First-principles data

r2SCAN+U run on LiCoAsO4 (space group Pnma), at 300 K finished: median heat-carrier MFP = 13 nm, median vg (heat carriers) = 2.9 km s⁻¹, median τ of heat-carrying phonons = 3.9 ps
r2SCAN+rVV10 run on Ag3 Ta1 Te4 (space group P-43m), at 600 K finished: median heat-carrier MFP = 41 nm, median vg (heat carriers) = 1.1 km s⁻¹, median τ of heat-carrying phonons = 33 ps
r2SCAN meta-GGA run on Cu2MgSn3S8 (space group R-3m), at 300 K finished: median heat-carrier MFP = 88 nm, median vg (heat carriers) = 2.5 km s⁻¹, median τ of heat-carrying phonons = 35 ps
r2SCAN meta-GGA run on lithium zinc germanate (Li2ZnGeO4) (space group Pmn21), at 600 K finished: median heat-carrier MFP = 29 nm, median vg (heat carriers) = 3.0 km s⁻¹, median τ of heat-carrying phonons = 9.1 ps
r2SCAN+rVV10 run on ordered HfSe1.5S0.5 (space group Pmn21), at 600 K finished: median heat-carrier MFP = 26 nm, median vg (heat carriers) = 2.5 km s⁻¹, median τ of heat-carrying phonons = 12 ps
r2SCAN+U run on brannerite-type manganese metavanadate, at 600 K finished: median heat-carrier MFP = 1.4 nm, median vg (heat carriers) = 3.1 km s⁻¹, median τ of heat-carrying phonons = 0.52 ps
r2SCAN+U run on SmCrTeO6 (space group P-31c), at 600 K finished: median heat-carrier MFP = 14 nm, median vg (heat carriers) = 2.7 km s⁻¹, median τ of heat-carrying phonons = 5.0 ps
r2SCAN+U run on CaMo2O4 (space group Fd-3m), at 600 K finished: median heat-carrier MFP = 26 nm, median vg (heat carriers) = 2.9 km s⁻¹, median τ of heat-carrying phonons = 7.9 ps
r2SCAN meta-GGA run on strontium metaantimonate (SrSb2O6) (space group P63/mcm), at 300 K finished: median heat-carrier MFP = 48 nm, median vg (heat carriers) = 2.9 km s⁻¹, median τ of heat-carrying phonons = 17 ps
r2SCAN+rVV10 run on iron thioindate (FeIn2S4) (space group I-42m), at 300 K finished: median heat-carrier MFP = 91 nm, median vg (heat carriers) = 2.2 km s⁻¹, median τ of heat-carrying phonons = 37 ps
r2SCAN meta-GGA run on SmCuS2 (space group P21/c), at 300 K finished: median heat-carrier MFP = 38 nm, median vg (heat carriers) = 2.5 km s⁻¹, median τ of heat-carrying phonons = 14 ps
r2SCAN+rVV10 run on Ba1 Pt1 Te1 (space group P63/mmc), at 300 K finished: median heat-carrier MFP = 22 nm, median vg (heat carriers) = 1.6 km s⁻¹, median τ of heat-carrying phonons = 14 ps
r2SCAN meta-GGA run on strontium pyrovanadate (Sr2V2O7) (space group P-1), at 600 K finished: median heat-carrier MFP = 5.2 nm, median vg (heat carriers) = 2.6 km s⁻¹, median τ of heat-carrying phonons = 1.8 ps
r2SCAN+rVV10 run on P2 Sr2 Zn1 (space group Ibam), at 300 K finished: median heat-carrier MFP = 41 nm, median vg (heat carriers) = 2.5 km s⁻¹, median τ of heat-carrying phonons = 14 ps
r2SCAN meta-GGA run on Ag2 Cr2 Mn1 S6 (space group C2/m), at 600 K finished: median heat-carrier MFP = 7.1 nm, median vg (heat carriers) = 2.9 km s⁻¹, median τ of heat-carrying phonons = 2.5 ps
r2SCAN meta-GGA run on Cu1 Sc5 Se8 (space group F-43m), at 600 K finished: median heat-carrier MFP = 32 nm, median vg (heat carriers) = 2.1 km s⁻¹, median τ of heat-carrying phonons = 12 ps
r2SCAN+rVV10 run on Al1 La3 Se7 V1 (space group P63), at 600 K finished: median heat-carrier MFP = 14 nm, median vg (heat carriers) = 1.8 km s⁻¹, median τ of heat-carrying phonons = 7.2 ps
r2SCAN+rVV10 run on Ge2 S3 (space group Pnma), at 600 K finished: median heat-carrier MFP = 7.0 nm, median vg (heat carriers) = 2.1 km s⁻¹, median τ of heat-carrying phonons = 2.8 ps
r2SCAN+rVV10 run on Cs2SnSe3 (space group C2/m), at 300 K finished: median heat-carrier MFP = 3.4 nm, median vg (heat carriers) = 1.3 km s⁻¹, median τ of heat-carrying phonons = 2.5 ps
r2SCAN+rVV10 run on Rh1 Si1 Te3 (space group R-3), at 300 K finished: median heat-carrier MFP = 150 nm, median vg (heat carriers) = 2.4 km s⁻¹, median τ of heat-carrying phonons = 56 ps
r2SCAN meta-GGA run on Pd3 S8 Ta2 (space group Pbam), at 600 K finished: median heat-carrier MFP = 44 nm, median vg (heat carriers) = 2.2 km s⁻¹, median τ of heat-carrying phonons = 19 ps
r2SCAN meta-GGA run on Al2 Bi1 S4 (space group P4/nnc), at 300 K finished: median heat-carrier MFP = 69 nm, median vg (heat carriers) = 2.1 km s⁻¹, median τ of heat-carrying phonons = 40 ps
r2SCAN meta-GGA run on Cd2 Na4 O10 Si3 (space group C2/c), at 300 K finished: median heat-carrier MFP = 24 nm, median vg (heat carriers) = 2.5 km s⁻¹, median τ of heat-carrying phonons = 9.0 ps
r2SCAN+rVV10 run on H1 Rb2 Sb1 Sn1 (space group P21/m), at 300 K finished: median heat-carrier MFP = 12 nm, median vg (heat carriers) = 1.4 km s⁻¹, median τ of heat-carrying phonons = 7.9 ps